Computed values

pristine platinum (111) substrate, surface Pt atom (bonded to H and 9 Pt; level with the adsorbate-free surface's top heavy atom; one of 3 alike) beside the adsorbed product of the step SiH4 → SiH3* + H*, coverage = 0.94/nm2
functional: RPBE ΔSCF on r²SCAN+rVV10 geometries
remark: its lab check passed, but had no case like this; the program warned about the relaxation's electronic state; the product may have lower forms
Pt 4f7/2 binding energy (referenced to the Fermi level, calibrated to one measured line): 70.83 eV
Pt 4f7/2 binding energy shift relative to the substrate peak: -0.24 eV